| compound | space group | case | functional | result |
|---|---|---|---|---|
| potassium iron bismuth arsenide (KFe2BiAs) | I4mm | +2.25% (100) biaxial strain | r2SCAN meta-GGA | density of states within about 0.2 eV of the Fermi level 0.456 states/eV per atom; spin polarisation near the Fermi level 1.86 %; largest spin moment on one atom 2.379 μB |
| Au3Ag2Sn intermetallic | C2/m | -1% (001) biaxial strain | DFT (PBE) | density of states within about 0.2 eV of the Fermi level 0.226 states/eV per atom |
| ordered Co2Hf0.5Zr0.5Si2 | C2/m | - | DFT (PBEsol) | density of states within about 0.2 eV of the Fermi level 0.523 states/eV per atom |
| barium ruthenium tin oxide (Ba2RuSnO6) | P4/mmm | ε = +2% along [100], all other strain components zero | revTPSS | density of states within about 0.2 eV of the Fermi level 0.269 states/eV per atom; spin polarisation near the Fermi level -74.44 %; largest spin moment on one atom 1.503 μB |